DFT results

Sr4MgSiTe2Se in P63/mmc by G0W0 from r2SCAN (with r2SCAN's spin-orbit coupling added) → computed direct bandgap Eg,dir (G0W0 with SOC) 2.11 eV, computed direct QP gap minus fundamental QP gap (G_0W_0, SOC included) 0.70 eV
ZnTa2O6 (zinc tantalate) in P-31m, No. 162 by G0W0 from r2SCAN (with r2SCAN's spin-orbit coupling added) → computed direct bandgap Eg,dir (G0W0 with SOC) 5.46 eV, computed direct QP gap minus fundamental QP gap (G_0W_0, SOC included) 0.34 eV
Li2PbO3 (lithium metaplumbate) in C2/m, No. 12 by G0W0 from r2SCAN (with r2SCAN's spin-orbit coupling added) → computed direct bandgap Eg,dir (G0W0 with SOC) 3.55 eV, computed direct QP gap minus fundamental QP gap (G_0W_0, SOC included) 0.16 eV
CsRb3InHf2ZrSbO12 in P3m1, No. 156 by G0W0 from r2SCAN (with r2SCAN's spin-orbit coupling added) → computed direct bandgap Eg,dir (G0W0 with SOC) 5.29 eV
CsCdAs in P4/nmm, No. 129 by G0W0 from r2SCAN (with r2SCAN's spin-orbit coupling added) → computed direct bandgap Eg,dir (G0W0 with SOC) 0.97 eV, computed direct QP gap minus fundamental QP gap (G_0W_0, SOC included) 0.09 eV
Mg2GeSiN4 in Pc, No. 7 by G0W0 from r2SCAN (with r2SCAN's spin-orbit coupling added) → computed direct bandgap Eg,dir (G0W0 with SOC) 5.70 eV, computed direct QP gap minus fundamental QP gap (G_0W_0, SOC included) 0.21 eV
chalcopyrite BeSnAs2 in I-42d by G0W0 from r2SCAN (with r2SCAN's spin-orbit coupling added) → computed direct bandgap Eg,dir (G0W0 with SOC) 1.63 eV, computed direct QP gap minus fundamental QP gap (G_0W_0, SOC included) 0.21 eV
LiAl3As2Se2 in P-4m2, No. 115 by G0W0 from r2SCAN (with r2SCAN's spin-orbit coupling added) → computed direct bandgap Eg,dir (G0W0 with SOC) 3.14 eV, computed direct QP gap minus fundamental QP gap (G_0W_0, SOC included) 0.00 eV
Zr3TeO8 in Pca21, No. 29 by G0W0 from r2SCAN (with r2SCAN's spin-orbit coupling added) → computed direct bandgap Eg,dir (G0W0 with SOC) 4.42 eV, computed direct QP gap minus fundamental QP gap (G_0W_0, SOC included) 0.00 eV
RbInHfO4 in Pm by G0W0 from r2SCAN (with r2SCAN's spin-orbit coupling added) → computed direct bandgap Eg,dir (G0W0 with SOC) 5.34 eV, computed direct QP gap minus fundamental QP gap (G_0W_0, SOC included) 0.12 eV
Ba2HgTe2 in P4/nmm, No. 129 by G0W0 from r2SCAN (with r2SCAN's spin-orbit coupling added) → computed direct bandgap Eg,dir (G0W0 with SOC) 2.27 eV, computed direct QP gap minus fundamental QP gap (G_0W_0, SOC included) 0.50 eV
Li3In7P8 in I-4m2, No. 119 by G0W0 from r2SCAN (with r2SCAN's spin-orbit coupling added) → computed direct bandgap Eg,dir (G0W0 with SOC) 1.44 eV, computed direct QP gap minus fundamental QP gap (G_0W_0, SOC included) 0.00 eV
Be2(NH3)Te2 in Cmc21, No. 36 by G0W0 from r2SCAN (with r2SCAN's spin-orbit coupling added) → computed direct bandgap Eg,dir (G0W0 with SOC) 3.57 eV, computed direct QP gap minus fundamental QP gap (G_0W_0, SOC included) 0.00 eV
MoO3 (molybdenum trioxide) in I-42d, No. 122 by G0W0 from r2SCAN (with r2SCAN's spin-orbit coupling added) → computed direct bandgap Eg,dir (G0W0 with SOC) 4.11 eV, computed direct QP gap minus fundamental QP gap (G_0W_0, SOC included) 0.46 eV
AgInSnSe2S2 in Imma, No. 74 by G0W0 from r2SCAN (with r2SCAN's spin-orbit coupling added) → computed direct bandgap Eg,dir (G0W0 with SOC) 1.14 eV, computed direct QP gap minus fundamental QP gap (G_0W_0, SOC included) 0.08 eV
Ca2RuCl6 in C2/m, No. 12 by G0W0 from r2SCAN (with r2SCAN's spin-orbit coupling added) → computed direct bandgap Eg,dir (G0W0 with SOC) 3.91 eV, computed direct QP gap minus fundamental QP gap (G_0W_0, SOC included) 0.00 eV
Sn2S3 (tin sesquisulfide) in R-3, No. 148 by G0W0 from r2SCAN (with r2SCAN's spin-orbit coupling added) → computed direct bandgap Eg,dir (G0W0 with SOC) 1.41 eV, computed direct QP gap minus fundamental QP gap (G_0W_0, SOC included) 0.18 eV
arsenolite (arsenic trioxide) in Fd-3m, No. 227 by G0W0 from r2SCAN (with r2SCAN's spin-orbit coupling added) → computed direct bandgap Eg,dir (G0W0 with SOC) 6.67 eV, computed direct QP gap minus fundamental QP gap (G_0W_0, SOC included) 0.06 eV
Pb2LuTaO6 (lead lutetium tantalate) in P21/c, No. 14 by G0W0 from r2SCAN (with r2SCAN's spin-orbit coupling added) → computed direct bandgap Eg,dir (G0W0 with SOC) 3.92 eV, computed direct QP gap minus fundamental QP gap (G_0W_0, SOC included) 0.00 eV
Mg5Tl2In12Si5As4P20 in I-4, No. 82 by G0W0 from r2SCAN (with r2SCAN's spin-orbit coupling added) → computed direct bandgap Eg,dir (G0W0 with SOC) 0.95 eV, computed direct QP gap minus fundamental QP gap (G_0W_0, SOC included) 0.03 eV